DFT results

transition-state theory on rev-vdW-DF2//r²SCAN+rVV10 run on bare TiN(100), reaction [C6H5S]* + Mo(CO)6 → [C6H5S]Mo(CO)5* + CO at a full inhibitor layer of benzenethiol (bound by PhSH → C6H5S* + ½ H2; 2.8 per nm²), less one molecule per cell,, 1.78 nm² cell, gas at 10 Pa (remark: not checked against measurements; with estimated vibrations) finished: log10 of the reverse rate constant in s⁻¹ (250 °C) = 9.5, log10 of the reaction probability per collision (250 °C) = -11.5
transition-state theory on r²SCAN+rVV10 run on wurtzite CoO(0001) with 5.7 bridging OH per nm² (a model of native cobalt oxide), reaction MoO2Cl2 → MoO2Cl* + Cl* at a full inhibitor layer of butylphosphonic acid (bound by BuPO3H2 → PC4H10O3* + H*; 2.8 per nm²), A = 1.40 nm², P = 10 Pa (remark: not checked against measurements; the product can fall back, so it assumes a further step that takes 1 s; with estimated vibrations) finished: log10 of the net rate per site in s⁻¹, ignoring competing reactions (250 °C) = -6.0, log10 of the net rate per site in s⁻¹, ignoring competing reactions (400 °C) = -7.6, log10 of the net rate per site in s⁻¹, ignoring competing reactions (550 °C) = -8.5
transition-state theory on r²SCAN+rVV10 run on clean Cu(111), reaction SiH3(NSi2H6) → SiH2(NSi2H6)* + H* at a full inhibitor layer of butanethiol (bound by BuSH → C4H9S* + ½ H2; 6.1 per nm²), less one molecule per cell,, A = 1.48 nm², P = 10 Pa (remark: not checked against measurements; from a constrained structure, not a true saddle; the top may be a constrained point on the way into the layer; with estimated vibrations) finished: Arrhenius activation energy of the reaction from the adsorbed state (250 °C) = 0.23 eV, log10 of the prefactor of the reaction from the adsorbed state in s⁻¹ (250 °C) = 10.0, log10 of the rate constant of the reaction from the adsorbed state in s⁻¹ (250 °C) = 7.8, log10 of the reverse rate constant in s⁻¹ (250 °C) = 12.7, log10 of the reaction probability per collision (250 °C) = -5.0
r²SCAN+rVV10 run on clean W(110), reaction Ta(NMe2)5 → Ta(NMe2)4* + NMe2* (Ta(NMe2)5 = pentakis(dimethylamido)tantalum) at a full inhibitor layer of aniline (bound by aniline → C6H6N* + ½ H2; 2.7 per nm²), less one molecule per cell,, simulation cell cross-section 1.48 nm² (remark: not checked against measurements; a product has no bond to the surface, and might desorb) finished: reaction energy (from the separated reactants to the adsorbed products) = -0.19 eV
transition-state theory on r²SCAN+rVV10 run on hydroxylated wz-ZnO(0001) slab with a bridging OH surface density of 5.6 nm⁻², reaction HfCl4 → HfCl3* + Cl* at a full inhibitor layer of aniline (bound by aniline + OH* → C6H6N* + H2O; 4.9 per nm²), less one molecule per cell,, A = 1.44 nm², P = 10 Pa (remark: not checked against measurements; from a constrained structure, not a true saddle; the polar slab has an unscreened field; the top may be a constrained point on the way into the layer; with estimated vibrations) finished: Arrhenius activation energy of the reaction from the adsorbed state (250 °C) = 0.95 eV, log10 of the prefactor of the reaction from the adsorbed state in s⁻¹ (250 °C) = 11.6, log10 of the rate constant of the reaction from the adsorbed state in s⁻¹ (250 °C) = 2.5, log10 of the reaction probability per collision (250 °C) = -9.6
optB88-vdW//r²SCAN+rVV10 run on rutile SnO₂(110) bearing 4.7 on-top (terminal) OH and 4.7 bridging OH per square nanometre, reaction O-H* + Ru(EtCp)2 → O-Ru(EtCp)* + EtCpH (Ru(EtCp)2 = bis(ethylcyclopentadienyl)ruthenium), simulation cell cross-section 1.29 nm² (remark: not checked against measurements; sensitive to the slab's thickness) finished: reaction energy (from the separated reactants to the separated products) = 0.89 eV
rev-vdW-DF2//r²SCAN+rVV10 run on HfO₂(1̄11) (monoclinic, hydroxylated, terminal OH 2.3/nm², bridging OH 2.3/nm²), reaction Ru(tmm)(CO)3 → RuC7H6O3* (in which the surface's O-H bond parts; Ru(tmm)(CO)3 = tricarbonyl(trimethylenemethane)ruthenium) at a full inhibitor layer of (dimethylamino)trimethylsilane (bound by SiMe3(NMe2) + H* → SiC3H9* + C2H7N; 3.1 per nm²), simulation cell cross-section 1.31 nm² (remark: not checked against measurements; a higher saddle may lie on the way) finished: transition-state energy (relative to the separated reactants) = 3.33 eV, activation barrier (from the adsorbed state) = 3.69 eV, shift of the transition-state energy by the inhibitor (inhibited less uninhibited surface, each at its best site) = 3.33 eV
r²SCAN+rVV10 run on distorted cubic TaN(100), bare, (ethylcyclopentadienyl)(pyrrolyl)ruthenium adsorbed, simulation cell cross-section 1.54 nm² (remark: a structure isn't fully relaxed; the adsorbed molecule has a nearly broken bond; the ideal slab's distortion is peculiar to this cell) finished: shortest distance from the molecule's N to the surface's Ta = 2.24 Å, shortest distance from the molecule's Ru to the surface's N = 2.07 Å, elongation of the molecule's most stretched Ru-C bond on adsorption = 93 %, net Bader charge of the adsorbed molecule = -0.60 e
transition-state theory on rev-vdW-DF2//r²SCAN+rVV10 run on a-Si₂N₂O with NH₂, OH and NH surface densities of 1.7, 3.4 and 3.4 nm⁻², reaction O-H* + Hf(MeCp)2Me(OMe) → O-Hf(MeCp)2Me* + MeOH (Hf(MeCp)2Me(OMe) = methoxo(methyl)bis(methylcyclopentadienyl)hafnium), A = 1.18 nm², P = 10 Pa (remark: this method missed its lab check on sticking probabilities; its edge-sharing tetrahedra may be unusually reactive; one patch of a glass that a learned potential made; the slab has a lower form) finished: Arrhenius activation energy of the reaction from the adsorbed state (250 °C) = 0.58 eV, log10 of the rate constant of the reaction from the adsorbed state in s⁻¹ (250 °C) = 5.5, log10 of the reaction probability per collision (250 °C) = -4.8
transition-state theory on rev-vdW-DF2//r²SCAN+rVV10 run on amorphous SiO₂ with 4.1 OH per 100 Å² of surface, hydridodimethylaluminium adsorbed on a full inhibitor layer of (dimethylamino)trimethylsilane (bound by SiMe3(NMe2) + H* → SiC3H9* + C2H7N; 2.8 per nm²), less one molecule per cell,, A = 1.45 nm², P = 10 Pa (remark: not checked against measurements; one patch of a glass that a learned potential made; the slab has a lower form; with estimated vibrations) finished: log10 of the equilibrium fractional coverage by the intact molecule, ignoring reactions (250 °C) = -7.0
transition-state theory on HSE06-D3(BJ)//r²SCAN+rVV10 run on GaN(0001) with every outermost Ga atom capped, 75% by OH and 25% by H₂O, reaction MoF6 → MoF5* + F*, A = 1.05 nm², P = 10 Pa (remark: r2SCAN+rVV10 missed its lab check on sticking probabilities; includes a surface proton's move; other bonds change too; the polar slab has an unscreened field; the saddle may be that of another motion; the slab has a lower form; with estimated vibrations) finished: log10 of the rate constant of the reaction from the adsorbed state in s⁻¹ (250 °C) = 0.5
transition-state theory on ωB97M-V//r²SCAN+rVV10 run on amorphous TiO2 with 4.1 OH per nm², carrying the product of O-H* + MoOCl4 → O-MoOCl3* + HCl, reaction MoOCl3* + H2 → MoHOCl2* + HCl, 1.46 nm² cell, gas at 10 Pa (remark: not checked against measurements; one patch of a glass that a learned potential made; with estimated vibrations) finished: Arrhenius activation energy of desorption of the gaseous product (250 °C) = 0.29 eV, log10 of the rate constant of desorption of the gaseous product in s⁻¹ (250 °C) = 11.3
r²SCAN+rVV10 run on amorphous Ta₂O₅ with 4.7 OH per 100 Å² of surface, MoCl5 adsorbed on a full inhibitor layer of trimethoxy(propyl)silane (bound by Si(nPr)(OMe)3 + H* → SiC5H13O2* + CH4O; 1.6 per nm²), simulation cell cross-section 1.27 nm² (remark: one patch of a glass that a learned potential made; the slab has a lower form) finished: shortest distance from the molecule's Cl to the surface's Ta = 2.67 Å, shortest distance from the molecule's Mo to the surface's O = 2.08 Å, height of the precursor's Mo above the undisturbed layer's top heavy atom = -2.2 Å, net Bader charge of the adsorbed molecule = -0.12 e
transition-state theory on rev-vdW-DF2//r²SCAN+rVV10 run on amorphous Al2O3 with 7.2 OH per nm², reaction O-H* + WF6 → O-WF5* + HF at a full inhibitor layer of (dimethylamino)trimethylsilane (bound by SiMe3(NMe2) + H* → SiC3H9* + C2H7N; 2.7 per nm²), 1.11 nm² cell, gas at 10 Pa (remark: not checked against measurements; one patch of a glass that a learned potential made; the slab has a lower form; with estimated vibrations) finished: log10 of the rate constant of the reaction from the adsorbed state in s⁻¹ (400 °C) = 0.2
transition-state theory on rev-vdW-DF2//r²SCAN+rVV10 run on clean Ru(0001), tris(acetylacetonato)ruthenium adsorbed on a full inhibitor layer of acetic acid (bound by AcOH → C2H3O2* + ½ H2; 7.6 per nm²), A = 1.57 nm², P = 10 Pa (remark: not checked against measurements; with estimated vibrations) finished: log10 of the equilibrium fractional coverage by the intact molecule, ignoring reactions (250 °C) = -11.1
transition-state theory on r²SCAN+rVV10 run on AlN(0001), with NH2 on three in four of the top Al atoms and NH3 on the rest, carrying the product of N-H* + MoO2(acac)2 → N-MoO(OH)(acac)2*, reaction MoO(OH)(acac)2* + H2 → MoHO(OH)(acac)* + Hacac, A = 1.00 nm², P = 10 Pa (remark: not checked against measurements; an unconfirmed saddle; the polar slab has an unscreened field; the precursor's own reaction is doubtful; the saddle covers only part of the step; with estimated vibrations) finished: log10 of the reverse rate constant in s⁻¹ (250 °C) = 4.9, log10 of the reaction probability per collision (250 °C) = -11.0